formula  symmetry  case  theory  remark  result
MnFe2B4  Immm  -  Meep, on r2SCAN  -  wire-grid extinction ratio at 365 nm 27.5 dB; wire-grid transmittance at 365 nm 65 %
Cu6Ag  Immm  -  Meep, on r2SCAN  -  wire-grid extinction ratio at 365 nm 16.8 dB; wire-grid transmittance at 365 nm 61 %
tetragonal MgWIr2 intermetallic  P4/mmm, tetragonal  -  Meep, on r2SCAN  -  wire-grid extinction ratio at 365 nm 33.6 dB; wire-grid transmittance at 365 nm 66 %
hexagonal yttrium iron aluminum silicide Y3FeAl3Si2  P-62m, hexagonal  -  Meep, on r2SCAN  -  wire-grid extinction ratio at 365 nm 35.2 dB; wire-grid transmittance at 365 nm 66 %
monoclinic tin oxide Sn2O3  P21/c, monoclinic  -  Meep, on r2SCAN with the gap of HSE06  -  wire-grid extinction ratio at 365 nm 3.2 dB; wire-grid transmittance at 365 nm 91 %
cubic copper zinc silicide Cu16Zn6Si7  Fm-3m, cubic  -  Meep, on r2SCAN  -  wire-grid extinction ratio at 365 nm 30.2 dB; wire-grid transmittance at 365 nm 71 %
pyrochlore Pt2Tl2O7  -  -  Meep, on r2SCAN with the gap of HSE06  -  wire-grid extinction ratio at 365 nm 11.1 dB; wire-grid transmittance at 365 nm 79 %
TaCuAl  Amm2  -  Meep, on r2SCAN  -  wire-grid extinction ratio at 365 nm 26.2 dB; wire-grid transmittance at 365 nm 65 %
SrNiTeO6  P312  -  Meep, on r2SCAN+rVV10 with the gap of HSE06  -  wire-grid extinction ratio at 365 nm 2.4 dB; wire-grid transmittance at 365 nm 92 %
tetragonal barium bismuth oxide Ba4Bi3O10  I4/mmm, tetragonal  -  Meep, on r2SCAN  -  wire-grid extinction ratio at 365 nm 4.4 dB; wire-grid transmittance at 365 nm 81 %
CaIr2Zn9  I41/amd  -  Meep, on r2SCAN  -  wire-grid extinction ratio at 365 nm 26.0 dB; wire-grid transmittance at 365 nm 68 %
orthorhombic yttrium aluminum germanide Y2AlGe3  Pnma, orthorhombic  -  Meep, on r2SCAN  -  wire-grid extinction ratio at 365 nm 35.9 dB; wire-grid transmittance at 365 nm 65 %
inverse trirutile Mn2TeO6  P42/mnm, tetragonal  -  Meep, on r2SCAN with the gap of HSE06  -  wire-grid extinction ratio at 365 nm 18.7 dB; wire-grid transmittance at 365 nm 63 %
PrSbTe  P4/nmm  gap: HSE06, wavelength: 365, period: 100, width: 30, height: 150  Meep, on PBEsol  -  wire-grid extinction ratio at 365 nm 33.8 dB; wire-grid transmittance at 365 nm 64 %
Ti3Mn  Immm  -  Meep, on r2SCAN+rVV10  -  wire-grid extinction ratio at 365 nm 37.5 dB; wire-grid transmittance at 365 nm 66 %
orthorhombic MgGeSi  Cmcm, orthorhombic  -  Meep, on r2SCAN  -  wire-grid extinction ratio at 365 nm 31.4 dB; wire-grid transmittance at 365 nm 73 %
tetragonal samarium cadmium antimonide Sm2CdSb4  P-4m2, tetragonal  -  Meep, on r2SCAN  -  wire-grid extinction ratio at 365 nm 32.7 dB; wire-grid transmittance at 365 nm 65 %
tetragonal strontium nitride SrN2  I4/mmm, tetragonal  -  Meep, on r2SCAN+rVV10  -  wire-grid extinction ratio at 365 nm -1.1 dB; wire-grid transmittance at 365 nm 33 %
orthorhombic Ho3SiS2  Immm, orthorhombic  -  Meep, on r2SCAN  -  wire-grid extinction ratio at 365 nm 19.0 dB; wire-grid transmittance at 365 nm 67 %
cubic Sc4Mg3Fe intermetallic  Im-3m, cubic  -  Meep, on r2SCAN  -  wire-grid extinction ratio at 365 nm 18.2 dB; wire-grid transmittance at 365 nm 62 %
half-Heusler NiTiSb  -  gap: HSE06, wavelength: 365, period: 100, width: 30, height: 150  an index that was given by hand  with an index that was given by hand  wire-grid extinction ratio at 365 nm 31.5 dB; wire-grid transmittance at 365 nm 67 %; film's refractive index n at 365 nm 2.39; film's extinction coefficient k at 365 nm 3.11
orthorhombic sodium copper oxide NaCu2O2  Pnma, orthorhombic  -  Meep, on r2SCAN with the gap of HSE06  -  wire-grid extinction ratio at 365 nm 5.9 dB; wire-grid transmittance at 365 nm 84 %
hexagonal Sc2SbTe  P63/mmc, hexagonal  -  Meep, on r2SCAN+rVV10  -  wire-grid extinction ratio at 365 nm 24.7 dB; wire-grid transmittance at 365 nm 66 %
monoclinic SrMg9Al3 intermetallic  C2/m, monoclinic  -  Meep, on r2SCAN  -  wire-grid extinction ratio at 365 nm 22.9 dB; wire-grid transmittance at 365 nm 78 %
pyrochlore Mn2Tl2O7  -  -  Meep, on r2SCAN  -  wire-grid extinction ratio at 365 nm 34.6 dB; wire-grid transmittance at 365 nm 64 %
Zr4C3N  R-3m  -  Meep, on r2SCAN  -  wire-grid extinction ratio at 365 nm 24.9 dB; wire-grid transmittance at 365 nm 67 %
orthorhombic strontium copper oxide Sr2Cu3O5  Immm, orthorhombic  -  Meep, on r2SCAN+U with the gap of HSE06  -  wire-grid extinction ratio at 365 nm 14.6 dB; wire-grid transmittance at 365 nm 72 %
tetragonal Li2Au6Ga intermetallic  P42/mnm, tetragonal  -  Meep, on r2SCAN  -  wire-grid extinction ratio at 365 nm 18.3 dB; wire-grid transmittance at 365 nm 62 %
AuCu3-type Pd3Np  -  -  Meep, on r2SCAN  -  wire-grid extinction ratio at 365 nm 40.9 dB; wire-grid transmittance at 365 nm 64 %
trigonal potassium vanadium oxide K3V3O8  P-3m1, trigonal  -  Meep, on r2SCAN+U with the gap of HSE06  -  wire-grid extinction ratio at 365 nm 0.3 dB; wire-grid transmittance at 365 nm 96 %
HfZr4C5  I4/m  -  Meep, on r2SCAN  -  wire-grid extinction ratio at 365 nm 23.6 dB; wire-grid transmittance at 365 nm 66 %
Tm2Cu2Hg  P4/mbm  -  Meep, on r2SCAN  -  wire-grid extinction ratio at 365 nm 24.3 dB; wire-grid transmittance at 365 nm 65 %